Relaxed structures from a DFT study of the ligand transfer O* + COF2 → O-COF* + F*, which hands F to a top Ti atom (originally bonded to 5 O) on bare rutile TiO2(110)

They can include metastable forms and reference structures, such as a clean host or a free molecule. Learned potentials proposed many of the starting structures, and made any amorphous part.

A slab (CF2H12O79Ti36), relaxed in r2SCAN+rVV10 with the first 54 atoms held:
130
Lattice="10.9719 0 0 3.3121 10.4601 0 0 0 25" pbc="T T F"
H 0.693 0.504 6
H 3.074 2.247 6
H 5.455 3.991 6
H 7.835 5.734 6
H 10.216 7.477 6
H 12.597 9.221 6
H 6.201 1.511 6.433
O 2.484 1.582 6.391
O 4.865 3.325 6.391
H 8.581 3.255 6.433
H 10.962 4.998 6.433
O 7.245 5.068 6.391
H 2.371 6.741 6.433
O 9.626 6.812 6.391
H 4.751 8.485 6.433
O 12.007 8.555 6.391
H 7.132 10.228 6.433
O 3.415 10.299 6.391
O 6.676 0.872 7.001
O 9.057 2.615 7.001
O 11.438 4.358 7.001
O 2.846 6.102 7.001
O 5.227 7.845 7.001
O 7.608 9.588 7.001
Ti 0 0 8.27
Ti 5.486 0 8.27
O 9.032 0.152 8.27
O 4.321 1.591 8.27
Ti 2.381 1.743 8.27
Ti 7.867 1.743 8.27
O 11.413 1.895 8.27
O 6.701 3.335 8.27
Ti 4.761 3.487 8.27
Ti 10.247 3.487 8.27
O 2.821 3.639 8.27
O 9.082 5.078 8.27
Ti 1.656 5.23 8.27
Ti 7.142 5.23 8.27
O 5.202 5.382 8.27
O 11.463 6.821 8.27
Ti 4.037 6.973 8.27
Ti 9.523 6.973 8.27
O 7.583 7.125 8.27
O 2.871 8.565 8.27
Ti 6.417 8.717 8.27
Ti 11.903 8.717 8.27
O 9.963 8.869 8.27
O 5.252 10.308 8.27
O 6.676 0.872 9.538
O 9.057 2.615 9.538
O 11.438 4.358 9.538
O 2.846 6.102 9.538
O 5.227 7.845 9.538
O 7.608 9.588 9.538
O 2.405 1.744 10.304
O 4.778 3.482 10.312
O 7.15 5.219 10.306
O 9.541 6.967 10.301
O 11.92 8.71 10.305
O 3.326 10.451 10.301
Ti 1.168 0.935 11.447
O 8.639 0.7 11.547
O 11.019 2.446 11.545
Ti 3.552 2.683 11.488
Ti 5.91 4.41 11.49
Ti 8.294 6.156 11.45
O 7.188 7.674 11.546
Ti 10.681 7.902 11.464
O 9.569 9.416 11.547
Ti 13.064 9.649 11.465
O 4.737 1.033 11.57
O 7.118 2.777 11.57
O 2.426 4.189 11.557
O 9.497 4.521 11.559
O 4.807 5.933 11.558
O 11.877 6.265 11.561
O 3.287 8.009 11.562
O 5.668 9.752 11.559
Ti 6.653 0.916 11.684
Ti 9.035 2.659 11.685
Ti 11.412 4.403 11.683
Ti 2.822 6.147 11.684
Ti 5.202 7.891 11.686
Ti 7.584 9.631 11.682
O 0.01 0 12.84
O 2.38 1.734 12.831
O 7.163 5.237 12.836
O 9.533 6.972 12.84
O 11.914 8.715 12.844
O 4.769 3.489 12.863
O 6.699 0.854 13.526
O 9.077 2.606 13.528
O 11.44 4.359 13.528
O 2.849 6.109 13.528
O 5.237 7.852 13.529
O 7.621 9.573 13.526
Ti 2.394 1.734 14.62
Ti 7.157 5.225 14.627
Ti 9.534 6.967 14.632
Ti 11.917 8.71 14.637
Ti 3.324 10.457 14.632
Ti 4.775 3.486 14.701
O 4.295 1.608 14.907
O 6.705 3.375 14.917
O 2.843 3.585 14.924
O 5.257 5.354 14.925
O 9.071 0.104 14.972
Ti 7.879 1.736 15.01
O 11.45 1.844 14.965
Ti 10.26 3.479 15.015
O 9.071 5.117 14.964
Ti 1.663 5.225 15.004
O 11.447 6.858 14.97
Ti 4.047 6.969 15.012
O 7.631 7.085 14.966
O 2.852 8.598 14.969
Ti 6.428 8.71 15.015
O 10.008 8.823 14.971
O 5.229 10.34 14.963
Ti 8.812 10.446 14.999
O 6.663 0.891 16.077
O 9.064 2.611 16.079
O 11.46 4.344 16.081
O 2.873 6.069 16.077
O 5.24 7.835 16.08
O 7.615 9.598 16.079
O 4.804 3.462 17.009
F 3.109 2.129 17.533
C 4.139 2.884 17.801
F 4.329 2.912 19.081

A slab (CF2H12O79Ti36), relaxed in r2SCAN+rVV10 with the first 54 atoms held:
130
Lattice="10.9719 0 0 3.3121 10.4601 0 0 0 25" pbc="T T F"
H 0.693 0.504 6
H 3.074 2.247 6
H 5.455 3.991 6
H 7.835 5.734 6
H 10.216 7.477 6
H 12.597 9.221 6
H 6.201 1.511 6.433
O 2.484 1.582 6.391
O 4.865 3.325 6.391
H 8.581 3.255 6.433
H 10.962 4.998 6.433
O 7.245 5.068 6.391
H 2.371 6.741 6.433
O 9.626 6.812 6.391
H 4.751 8.485 6.433
O 12.007 8.555 6.391
H 7.132 10.228 6.433
O 3.415 10.299 6.391
O 6.676 0.872 7.001
O 9.057 2.615 7.001
O 11.438 4.358 7.001
O 2.846 6.102 7.001
O 5.227 7.845 7.001
O 7.608 9.588 7.001
Ti 0 0 8.27
Ti 5.486 0 8.27
O 9.032 0.152 8.27
O 4.321 1.591 8.27
Ti 2.381 1.743 8.27
Ti 7.867 1.743 8.27
O 11.413 1.895 8.27
O 6.701 3.335 8.27
Ti 4.761 3.487 8.27
Ti 10.247 3.487 8.27
O 2.821 3.639 8.27
O 9.082 5.078 8.27
Ti 1.656 5.23 8.27
Ti 7.142 5.23 8.27
O 5.202 5.382 8.27
O 11.463 6.821 8.27
Ti 4.037 6.973 8.27
Ti 9.523 6.973 8.27
O 7.583 7.125 8.27
O 2.871 8.565 8.27
Ti 6.417 8.717 8.27
Ti 11.903 8.717 8.27
O 9.963 8.869 8.27
O 5.252 10.308 8.27
O 6.676 0.872 9.538
O 9.057 2.615 9.538
O 11.438 4.358 9.538
O 2.846 6.102 9.538
O 5.227 7.845 9.538
O 7.608 9.588 9.538
O 2.396 1.721 10.304
O 4.787 3.473 10.301
O 7.166 5.214 10.305
O 9.544 6.956 10.301
O 11.936 8.706 10.305
O 3.335 10.443 10.312
Ti 3.634 2.533 11.448
Ti 10.79 7.773 11.45
Ti 1.249 0.785 11.488
O 2.433 4.178 11.543
Ti 6.021 4.279 11.465
O 4.815 5.92 11.545
Ti 8.405 6.024 11.465
O 7.197 7.664 11.544
O 9.577 9.409 11.542
Ti 13.174 9.518 11.49
O 8.643 0.693 11.554
O 4.743 1.024 11.56
O 11.024 2.436 11.553
O 7.123 2.768 11.564
O 9.505 4.512 11.563
O 11.887 6.255 11.561
O 3.295 7.997 11.573
O 5.676 9.74 11.572
Ti 6.731 0.807 11.685
Ti 9.113 2.549 11.685
Ti 11.494 4.294 11.683
Ti 2.903 6.035 11.684
Ti 5.285 7.776 11.682
Ti 7.666 9.522 11.68
O 2.404 1.748 12.83
O 4.776 3.479 12.839
O 7.158 5.222 12.843
O 9.538 6.965 12.84
O 11.905 8.706 12.833
O 3.326 10.455 12.863
O 6.697 0.845 13.528
O 9.08 2.595 13.528
O 11.467 4.336 13.528
O 2.88 6.061 13.528
O 5.268 7.798 13.525
O 7.649 9.553 13.525
Ti 2.405 1.724 14.619
Ti 4.78 3.472 14.631
Ti 7.164 5.21 14.637
Ti 9.547 6.956 14.632
Ti 11.921 8.699 14.625
Ti 3.33 10.441 14.7
O 9.067 0.083 14.938
O 11.481 1.848 14.944
O 2.852 8.563 14.896
O 5.268 10.33 14.89
O 4.319 1.616 14.953
Ti 7.886 1.725 15.011
O 6.697 3.356 14.959
Ti 10.269 3.47 15.008
O 2.881 3.581 14.973
O 9.074 5.096 14.961
Ti 1.679 5.209 15.014
O 5.259 5.324 14.98
O 11.451 6.837 14.953
Ti 4.058 6.953 15.009
O 7.634 7.062 14.98
Ti 6.447 8.691 14.995
O 10.008 8.802 14.974
Ti 8.819 10.441 15.014
O 6.699 0.852 16.079
O 9.093 2.579 16.077
O 11.461 4.334 16.08
O 2.866 6.092 16.078
O 5.227 7.868 16.077
O 7.612 9.582 16.077
O 3.371 10.319 17.004
F 1.903 0.95 17.573
C 0.881 0.17 17.798
F 4.201 10.256 19.036

A slab (CF2H12O79Ti36), relaxed in r2SCAN+rVV10 with the first 54 atoms held:
130
Lattice="10.9719 0 0 3.3121 10.4601 0 0 0 25" pbc="T T F"
H 0.693 0.504 6
H 3.074 2.247 6
H 5.455 3.991 6
H 7.835 5.734 6
H 10.216 7.477 6
H 12.597 9.221 6
H 6.201 1.511 6.433
O 2.484 1.582 6.391
O 4.865 3.325 6.391
H 8.581 3.255 6.433
H 10.962 4.998 6.433
O 7.245 5.068 6.391
H 2.371 6.741 6.433
O 9.626 6.812 6.391
H 4.751 8.485 6.433
O 12.007 8.555 6.391
H 7.132 10.228 6.433
O 3.415 10.299 6.391
O 6.676 0.872 7.001
O 9.057 2.615 7.001
O 11.438 4.358 7.001
O 2.846 6.102 7.001
O 5.227 7.845 7.001
O 7.608 9.588 7.001
Ti 0 0 8.27
Ti 5.486 0 8.27
O 9.032 0.152 8.27
O 4.321 1.591 8.27
Ti 2.381 1.743 8.27
Ti 7.867 1.743 8.27
O 11.413 1.895 8.27
O 6.701 3.335 8.27
Ti 4.761 3.487 8.27
Ti 10.247 3.487 8.27
O 2.821 3.639 8.27
O 9.082 5.078 8.27
Ti 1.656 5.23 8.27
Ti 7.142 5.23 8.27
O 5.202 5.382 8.27
O 11.463 6.821 8.27
Ti 4.037 6.973 8.27
Ti 9.523 6.973 8.27
O 7.583 7.125 8.27
O 2.871 8.565 8.27
Ti 6.417 8.717 8.27
Ti 11.903 8.717 8.27
O 9.963 8.869 8.27
O 5.252 10.308 8.27
O 6.676 0.872 9.538
O 9.057 2.615 9.538
O 11.438 4.358 9.538
O 2.846 6.102 9.538
O 5.227 7.845 9.538
O 7.608 9.588 9.538
O 2.428 1.728 10.318
O 4.77 3.453 10.311
O 7.164 5.198 10.289
O 9.551 6.956 10.295
O 11.929 8.694 10.292
O 3.351 10.448 10.289
Ti 8.375 6.009 11.442
Ti 13.194 9.542 11.419
O 8.645 0.698 11.511
Ti 1.321 0.859 11.532
O 11.012 2.442 11.518
Ti 9.112 2.54 11.538
Ti 5.939 4.259 11.456
O 4.809 5.926 11.534
O 7.199 7.673 11.507
Ti 10.781 7.778 11.467
O 9.572 9.408 11.519
Ti 7.66 9.516 11.535
O 4.757 1.006 11.589
O 7.14 2.759 11.57
O 2.429 4.189 11.56
O 9.504 4.503 11.56
O 11.886 6.249 11.57
O 3.305 7.995 11.567
O 5.688 9.723 11.572
Ti 6.708 0.831 11.681
Ti 3.586 2.536 11.653
Ti 11.485 4.305 11.695
Ti 2.9 6.046 11.679
Ti 5.276 7.794 11.694
O 2.363 1.736 12.849
O 7.15 5.28 12.809
O 9.537 6.973 12.836
O 11.913 8.716 12.83
O 14.269 10.453 12.819
O 4.8 3.494 12.858
O 6.751 0.792 13.538
O 9.138 2.556 13.5
O 11.464 4.325 13.54
O 2.882 6.077 13.538
O 5.28 7.777 13.541
O 7.655 9.489 13.499
Ti 7.153 5.22 14.593
Ti 9.554 6.945 14.629
Ti 11.923 8.706 14.621
Ti 3.344 10.431 14.606
O 4.33 1.537 14.705
O 6.805 3.35 14.733
Ti 8.048 1.81 14.772
Ti 4.818 3.394 14.764
Ti 8.687 10.323 14.758
O 11.433 1.815 14.944
O 2.928 3.592 14.939
O 9.1 5.102 14.928
O 2.858 8.576 14.939
O 5.21 10.261 14.859
O 9.044 0.094 14.981
Ti 2.394 1.701 15.049
Ti 10.322 3.501 15.022
Ti 1.716 5.208 15.008
O 5.284 5.298 14.994
O 11.458 6.843 14.953
Ti 4.056 6.926 15.018
O 7.653 7.072 14.987
Ti 6.403 8.645 15.024
O 10.015 8.841 14.982
O 9.054 2.609 16.028
O 7.613 9.622 16.017
O 11.499 4.329 16.092
O 2.873 6.077 16.091
O 5.234 7.813 16.101
O 6.533 1.081 16.231
F 2.519 1.621 16.801
O 5.261 2.864 16.775
C 5.951 1.88 17.035
F 6.134 1.599 18.307

A slab (CF2H12O79Ti36), relaxed in r2SCAN+rVV10 with the first 54 atoms held:
130
Lattice="10.9719 0 0 3.3121 10.4601 0 0 0 25" pbc="T T F"
H 0.693 0.504 6
H 3.074 2.247 6
H 5.455 3.991 6
H 7.835 5.734 6
H 10.216 7.477 6
H 12.597 9.221 6
H 6.201 1.511 6.433
O 2.484 1.582 6.391
O 4.865 3.325 6.391
H 8.581 3.255 6.433
H 10.962 4.998 6.433
O 7.245 5.068 6.391
H 2.371 6.741 6.433
O 9.626 6.812 6.391
H 4.751 8.485 6.433
O 12.007 8.555 6.391
H 7.132 10.228 6.433
O 3.415 10.299 6.391
O 6.676 0.872 7.001
O 9.057 2.615 7.001
O 11.438 4.358 7.001
O 2.846 6.102 7.001
O 5.227 7.845 7.001
O 7.608 9.588 7.001
Ti 0 0 8.27
Ti 5.486 0 8.27
O 9.032 0.152 8.27
O 4.321 1.591 8.27
Ti 2.381 1.743 8.27
Ti 7.867 1.743 8.27
O 11.413 1.895 8.27
O 6.701 3.335 8.27
Ti 4.761 3.487 8.27
Ti 10.247 3.487 8.27
O 2.821 3.639 8.27
O 9.082 5.078 8.27
Ti 1.656 5.23 8.27
Ti 7.142 5.23 8.27
O 5.202 5.382 8.27
O 11.463 6.821 8.27
Ti 4.037 6.973 8.27
Ti 9.523 6.973 8.27
O 7.583 7.125 8.27
O 2.871 8.565 8.27
Ti 6.417 8.717 8.27
Ti 11.903 8.717 8.27
O 9.963 8.869 8.27
O 5.252 10.308 8.27
O 6.676 0.872 9.538
O 9.057 2.615 9.538
O 11.438 4.358 9.538
O 2.846 6.102 9.538
O 5.227 7.845 9.538
O 7.608 9.588 9.538
O 2.408 1.724 10.311
O 4.774 3.454 10.289
O 7.186 5.215 10.292
O 9.548 6.955 10.315
O 11.92 8.682 10.292
O 3.355 10.451 10.289
Ti 5.935 4.35 11.386
Ti 13.129 9.605 11.386
O 8.646 0.704 11.504
O 11.012 2.441 11.531
Ti 9.06 2.601 11.535
O 2.434 4.195 11.531
O 4.804 5.925 11.503
Ti 2.855 6.098 11.535
Ti 8.359 6.117 11.519
O 7.194 7.665 11.545
Ti 10.699 7.844 11.518
O 9.578 9.411 11.544
Ti 1.269 0.908 11.579
O 4.761 1.017 11.584
Ti 3.53 2.561 11.579
O 7.135 2.765 11.562
O 9.504 4.5 11.577
O 11.899 6.252 11.577
O 3.295 7.988 11.561
O 5.678 9.723 11.584
Ti 6.686 0.868 11.695
Ti 11.453 4.342 11.684
Ti 5.238 7.835 11.694
Ti 7.617 9.578 11.685
O 2.396 1.737 12.843
O 4.785 3.5 12.824
O 7.11 5.242 12.815
O 11.916 8.762 12.815
O 14.278 10.452 12.824
O 9.542 6.962 12.868
O 6.73 0.826 13.544
O 9.085 2.53 13.502
O 11.488 4.301 13.54
O 2.93 6.059 13.501
O 5.265 7.787 13.545
O 7.653 9.539 13.539
Ti 4.777 3.456 14.611
Ti 7.143 5.218 14.598
Ti 11.928 8.721 14.597
Ti 3.349 10.446 14.611
O 9.058 5.007 14.747
O 11.551 6.832 14.747
Ti 10.143 3.336 14.757
Ti 1.844 5.293 14.758
Ti 9.604 6.877 14.779
O 4.356 1.616 14.909
O 11.447 1.86 14.949
O 6.689 3.342 14.922
O 2.857 3.605 14.948
O 2.881 8.588 14.922
O 5.231 10.291 14.909
O 9.092 0.099 14.978
Ti 7.845 1.688 15.034
O 5.247 5.318 14.978
Ti 4.109 6.987 15.033
O 7.667 7.037 15
Ti 6.472 8.686 15.013
O 10.035 8.771 15
Ti 8.824 10.407 15.012
Ti 2.422 1.701 15.144
O 9.078 2.635 16.027
O 2.833 6.096 16.027
O 6.685 0.832 16.103
O 5.274 7.834 16.103
O 7.623 9.58 16.085
O 11.307 4.55 16.225
O 10.018 6.31 16.8
F 2.43 1.69 16.897
C 10.731 5.335 17.042
F 10.935 5.05 18.31
